DFT results

- RbLa3Hf4Sb2Te2O24 [P-3, no. 147]: r2SCAN cell volume per atom 15.2 Å3/atom
- GaO [R-3]: r2SCAN bulk elastic modulus 110 GPa
- LaMo6Se4S4 [P1, no. 1], (1-10) face: RPBE DFT (RPBE) adsorption energy for H* 0.22 eV, DFT (RPBE) adsorption energy for N* 0.76 eV, RPBE adsorption energy of H relative to that of N -0.54 eV
- Ba8Bi3AsSe2 [P21/m]: r2SCAN calculated direct gap Eg^dir 0.71 eV
- K3H(CO3) [R-3c]: r2SCAN+rVV10 D_calc 2.30 g cm⁻³, ΔE vs. competing phases 17 meV atom⁻¹, crystal binding energy relative to isolated atoms 4.20 eV atom⁻¹
- Li3AlSb2 [I-42d, no. 122], (110) face: r2SCAN surface energy 0.51 J/m2
- Ir2In2Sn [P63/mmc, no. 194]: r2SCAN formation energy from the elements -0.15 eV atom⁻¹
- scheelite HfGeO4: r2SCAN+rVV10, averaged at 300 K average hole effective mass 3.32 m₀